Simulation summary

[HSE06 ΔSCF on r²SCAN+rVV10 geometries] α-cristobalite SiO₂ (101) with silanol number αOH = 4.9 nm⁻² (single silanols), surface O atom (bonded to Si, and to Hf of the adsorbate; 0.1 Å above the adsorbate-free surface's top heavy atom) beside the adsorbed product of the step O-Hf(MeCp)2(OMe)* + H2O → O-Hf(MeCp)2(OH)* + MeOH (earlier: Hf(MeCp)2Me(OMe) binds at O-H and loses Me as CH4), coverage 0.61 × 10¹⁴ cm⁻² (remark: its lab check passed, but had no case like this; the product may have lower forms): core-level O 1s binding energy (from the vacuum level of the adsorbate-free surface, calibrated to one measured line) = 536.42 eV, core-level O 1s binding-energy shift (relative to the substrate's own line) = -1.53 eV